Calculated properties

crystal	symmetry	case	theory	remark	result
indium gallium zinc oxide	R3m	Li substitutional on In (Li_In), ordered host, 1×10²⁰ defects per cm³ in charge state -2, excluding free-carrier scattering	HSE06 (partly with r²SCAN force constants) + T-matrix and Boltzmann transport	the same calculation in r2SCAN missed its lab check on dopants that give free carriers; the defect's scattering is probably a little low; the real, disordered material conducts heat much less well; rough, as an atom is too loosely held to be harmonic	mean phonon-defect scattering rate τ⁻¹ at a frequency of 4 THz 110 ns⁻¹
dissociation of adsorbed CH₃F into adsorbed CH₃ and F on the Al/Ru-terminated RuAl(110) surface	-	-	r²SCAN+rVV10//rev-vdW-DF2	not checked against measurements; the slab's lower magnetic state isn't used	Δ_rE for separately adsorbed species -1.55 eV
purple plague	Fm3̄m	freestanding (110) thin film (t = 2.97 nm), 14-layer slab	r²SCAN	-	geometry-optimised interlayer separation (layers 1 and 2 from the top) 2.099 Å; geometry-optimised interlayer separation (layers 2 and 3 from the top) 2.116 Å; geometry-optimised interlayer separation (layers 3 and 4 from the top) 2.114 Å
SiGe (F-43m) with Zn on 6.25% of the Si sites (1.5×10²¹ cm⁻³)	-	ordered alloy, periodic array of neutral dopants, at the undoped r2SCAN lattice, no spin-orbit coupling	LAK on r²SCAN geometries	the same calculation in HSE06 missed its lab check	calculated ΔE_g (undoped host, same hole density, jellium background) 0.059 eV; optical mass of the pristine host at the same hole density with compensating jellium 0.410 m_0; unscreened plasma energy of the undoped host at the same hole concentration with a jellium background 3.14 eV
hydroxylated α-Al₂O₃(0001), with 15.3 bridging OH per nm²	-	reaction O-H* + Al(acac)3 → O-Al(acac)2* + Hacac (first ligand exchange), 1.37 nm² supercell	RPBE//r²SCAN+rVV10	not checked against measurements; other bonds change too	reaction energy with reactants and products at infinite separation 1.74 eV; ΔE_rxn from separated reactants to products still adsorbed on the surface 2.74 eV; desorption energy of the gas-phase product -0.99 eV
HI adsorbed on Rh(111) precovered with 3.0 PF3 per nm²	-	1.01 nm² cell	RPBE//rev-vdW-DF2	the same calculation in rev-vdW-DF2 missed its lab check on clean surfaces	adsorbate binding energy (negative = attractive) -0.05 eV
the reaction SiH2I2* → SiHI2* + H* on Ni-terminated δ-Ni2Si(100) (axes b < a < c) precovered with 5.7 CO per nm²	-	1.05 nm² cell	harmonic transition-state theory on r²SCAN+rVV10//rev-vdW-DF2	the same calculation in rev-vdW-DF2 missed its lab check on clean surfaces' barriers; the layer rearranges into a higher form than its reference, and a lower one may exist; it may split as it lands; no saddle was found on the path	log10 of the forward rate coefficient in s⁻¹ at 200 °C 13.0; log10 of the forward rate coefficient in s⁻¹ at 300 °C 13.1; log10 of the forward rate coefficient in s⁻¹ at 400 °C 13.1
interstitial H at the asymmetric 52.2° grain boundary (3 -4 0)/(2 -11 10) (Σ75) in bcc Mo	-	site ranked 190 of 210 from the most stable by a learned potential, 0.67 solute atoms per nm²	LAK + Landauer transport	the same calculation in r2SCAN missed its lab check on pure metals' clean boundaries	change in specific resistance relative to the clean grain boundary 0.004 fΩ m²; AR 1.00 fΩ m²; mean electron reflection probability for incidence from the (3 4̄ 0) grain 53.6 %; mean electron reflection probability for incidence from the (2 1̄1 10) grain 52.9 %; G/A (Landauer) 0.5311 ×10¹⁵ S/m²
V atom occupying an Pd site in amorphous Pd₈₀Si₂₀	-	arithmetic mean over sites	PBEsol on r²SCAN geometries	not checked against measurements; a learned potential made the glass	substitution energy with bulk V and bulk Pd as reference states 0.46 eV
cubic boron arsenide	F4̄3m	As on the B site complexed with interstitial H (As_B–Hᵢ), charge +1, C3v symmetry, local vibrational mode: the highest of 2, mainly a stretch of As-H	r²SCAN	the cell may be too small	ν_anh(0→1) of the uncoupled mode 1975 cm⁻¹; first overtone ν_02 (anharmonic) 3871 cm⁻¹; anharmonically corrected fundamental band position after H-to-D exchange 1420 cm⁻¹; frequency ratio r = ω_H/ω_D including anharmonicity 1.391; relative anharmonic correction to the harmonic frequency -4.1 %
sinoite (disilicon dinitride oxide)	-	Mn substitutional on Si (Mn_Si), charge +1, spin 1, about C1 symmetry, nucleus: Si with 1 O at 1.61 Å and 3 N at 1.71 to 1.77 Å, 3.07 Å from the atom with the most spin, mean of 2 alike	DD-PBE0 on HSE06 geometries	-	Voronoi spin population of the atom 0.008 electrons
silicon carbodiimide nitride	Aea2	Pt substitutional on C (Pt_C)	DD-RSH-CAM	-	d_min(Pt–N), q = +2 1.77 Å; off-center displacement of Pt (charge state +2) 1.22 Å; d_min(Pt–N), q = +1 1.83 Å; off-center displacement of Pt (charge state +1) 1.32 Å; d_min(Pt–N), q = 0 1.68 Å; off-center displacement of Pt (charge state 0) 0.38 Å
alpha-quartz silica	-	N substitutional on O complexed with interstitial Li (N_O–Liᵢ), spin-polarized, total moment 1 μB at charge state -1 and 0 μB at charge state -2, not the lowest-energy structure but a metastable one at charge state -2	r²SCAN	one charge is never the lowest (negative U); the pair isn't bound at some charges; one vibration describes it poorly; such barriers missed their lab check, and real ones can be far lower	classical electron capture barrier at charge -1 from the configuration coordinate diagram 0.52 eV
4H-SiC	P63mc	B on C's site next to B on Si's site, 4H polytype, charge 0, on the C site with 4 Si at 1.89 Å and the Si site with 4 C at 1.89 to 1.90 Å, atom: C with 1 B at 1.64 Å and 3 Si at 1.92 to 1.93 Å, 1.6 Å from the defect	HSE06 ΔSCF on r²SCAN geometries	such values missed their lab check	C 1s core-level shift relative to the same site in the perfect crystal 0.30 eV; C 1s core-level binding energy shift relative to the average over C sites in the perfect crystal 0.32 eV
rutile-structured GeO₂ (110) surface without adsorbates	-	etch step *OH + *OH → *O + H2O(g) (H2O forming from OH and a neighbouring OH; once the site has reacted with 2 HF), 1.07 nm² surface cell	rev-vdW-DF2//r²SCAN+rVV10	not checked against measurements; a better way to the gas may need less; sensitive to the slab's thickness	desorption energy of the gas-phase product 1.79 eV
aqueous [Bi(C₂H₃N₃)₂(H₂O)₆]³⁺ ion	-	square antiprismatic, singlet, ligand bound by 2 ring N, protonated at ring N ×2; ligand, in any protonation state: 1,2,4-triazole	B3LYP-D4/C-PCM with 12 explicit outer waters	-	mean Bi–N_ring bond distance 2.512 Å; average bismuth–water bond length 2.565 Å; number of hydrogen bonds donated to outer-sphere water molecules 12; hydrogen-bond number N_HB (donor: outer waters, acceptor: solute) 5